1. SiH3N(CH3)2* → N(CH3)2* + SiH3* on Ni-terminated δ-Ni2Si(100) (b < a < c): RPBE//rev-vdW-DF2 (remark: it probably has a faster way to split) forward activation barrier from the adsorbed reactant 1.05 eV, transition-state energy referenced to the vapour-phase reactant -0.09 eV
2. the reaction EtCpH* → (EtCp)* + H* on Co(0001), EtCpH: 1-ethylcyclopentadiene: RPBE//rev-vdW-DF2 (remark: the reactant is unbound in this method, so this means little) forward activation barrier from the adsorbed reactant 0.27 eV
3. C2H6* dissociation to 2 CH3* on Mo(111): rev-vdW-DF2 (remark: this method missed its lab check) forward activation barrier from the adsorbed reactant 1.86 eV, transition-state energy referenced to the vapour-phase reactant 1.56 eV
4. the reaction SiH2F* → SiH2* + F* on Ir(211): rev-vdW-DF2 (remark: this method missed its lab check; a pose with a barely broken bond is lower) forward activation barrier from the adsorbed reactant 0.84 eV
5. AlH2(N(CH3)2)* → AlH2* + N(CH3)2* on Al/Rh-terminated RhAl(110): rev-vdW-DF2 (remark: this method missed its lab check) forward activation barrier from the adsorbed reactant 0.86 eV, transition-state energy referenced to the vapour-phase reactant -2.33 eV
6. the reaction Mo(NH)F5* → MoNF5* + H* on Mo/N-terminated β-Mo2N(001): optB88-vdW//rev-vdW-DF2 (remark: the same calculation in rev-vdW-DF2 missed its lab check) forward activation barrier from the adsorbed reactant 0.76 eV
7. breakdown of Ru(PF3)4 already adsorbed on ruthenium (0001) into Ru(PF3)3* and PF3*: optB88-vdW//rev-vdW-DF2 (remark: the same calculation in rev-vdW-DF2 missed its lab check; the saddle has no imaginary mode on a rigid slab) forward activation barrier from the adsorbed reactant 0.05 eV
8. breakdown of COOH already adsorbed on rhodium (211) into CO* and OH*: r2SCAN+rVV10//rev-vdW-DF2 (remark: the same calculation in rev-vdW-DF2 missed its lab check; the slab's lower magnetic state isn't used) forward activation barrier from the adsorbed reactant 0.56 eV
9. *MoBr2 → *MoBr + *Br on t-MoSi2(112) (tetragonal phase, Si-terminated): rev-vdW-DF2 (remark: this method missed its lab check) forward activation barrier from the adsorbed reactant 0.53 eV
10. the reaction TaBr2* → TaBr* + Br* on Al-terminated Al3Ta(110): rev-vdW-DF2 (remark: this method missed its lab check) forward activation barrier from the adsorbed reactant 0.65 eV
11. the reaction Ti(NH)Br2* → TiNBr2* + H* on N/Ti-terminated TiN(100): RPBE//rev-vdW-DF2 forward activation barrier from the adsorbed reactant 1.31 eV
12. decomposition of surface-bound CHC(CF)O to surface-bound CHC(C)O and fluorine adatom on Cu(111): RPBE//rev-vdW-DF2 forward activation barrier from the adsorbed reactant 1.00 eV
13. conversion of cyclo[CCHCH2CH2CHCHCHCH]* to cyclo[CCHCH2CHCHCHCHCH]* + H* over IrSi(011) (Si-terminated, axes chosen so that b < a < c): rev-vdW-DF2 (remark: this method missed its lab check) forward activation barrier from the adsorbed reactant 1.15 eV
14. dissociation of adsorbed AlCl2F into adsorbed AlClF and Cl on the Al/Ni-terminated NiAl(110) surface: rev-vdW-DF2 (remark: this method missed its lab check) forward activation barrier from the adsorbed reactant 0.37 eV, transition-state energy referenced to the vapour-phase reactant -1.41 eV
15. CH3* + SiH2* formation from SiH2CH3* on the (210) plane of HfSi with a terminating Si layer (unit cell edges b < c < a): r2SCAN+rVV10//rev-vdW-DF2 (remark: the same calculation in rev-vdW-DF2 missed its lab check; the barrier may be far too high, as the path may not begin at the reactant's lowest pose) forward activation barrier from the adsorbed reactant 1.32 eV
16. *Al(CH3CH(CH2)CH3)2I → *Al(CH3CH(CH2)CH3)2 + *I on Al3Sc(111) (Al/Sc termination): RPBE//rev-vdW-DF2 (remark: an adsorbate has partly split) forward activation barrier from the adsorbed reactant 0.04 eV